Simulation summary

Calculations on AlW3 in P4/mmm with DFT-PBEsol yield a theoretical E_gap of 0.0 eV. Calculations on Ni3Si in Pm-3m (+6.75% shear strain between [110] and [001]) with HSE12s yield a theoretical E_gap of 0.0 eV. As measured, unstrained Ni3Si (Pm-3m) has a band gap of 0 eV (metallic, no gap). Calculations on CaPtAgGe2 in F222 (cell parameters taken from SrPtAgGe2) with DFT-r2SCAN yield a theoretical E_gap of 0.0 eV. With DD-r2SCANH, we obtain for Ca2MgB2O6 in C2/m a theoretical E_gap of 8.2 eV. With DFT-HSE06, we obtain for Ca3Mg2Cu2As4 in P-3m1 (cell parameters taken from Sr3Mg2Cu2As4) a theoretical E_gap of 0.9 eV. With HSEsol, we obtain for Mg3ZnCd in Imm2 (at 0.5 GPa) a theoretical E_gap of 0.0 eV. With rVV10, we obtain for Sn3TiS7Te in P3m1 a theoretical E_gap of 0.0 eV. With revTPSS, we obtain for Ta2NbN3 in Ima2 a theoretical E_gap of 0.0 eV. With HSE06@PBE, we obtain for CaF2 in P42/mnm a theoretical E_gap of 9.1 eV. As measured, CaF2 (Fm-3m) has a band gap of 12.6 eV. With DFT (LDA), we obtain for TaNb2VN4 in P3m1 a theoretical E_gap of 0.0 eV. Calculations on PdAuIn2 in Fm-3m with DFT-PBEsol yield a theoretical E_gap of 0.0 eV. Calculations on MnRuNiGa in I-4m2 with DFT-r2SCAN yield a theoretical E_gap of 0.0 eV. Calculations on AgCuAl in P-3m1 (cell parameters taken from PtCuAl) with HSE12 yield a theoretical E_gap of 0.0 eV. Calculations on Ba3PtN in Pm-3m with DFT-PBEsol yield a theoretical E_gap of 0.0 eV. With DD-r2SCANH, we obtain for MgLa2HfO6 in R-3 a theoretical E_gap of 7.2 eV. Calculations on VN2S6 in R3 (+2.25% (0001) biaxial strain, out-of-plane dimension fixed) with SOGGA11 yield a theoretical E_gap of 0.0 eV.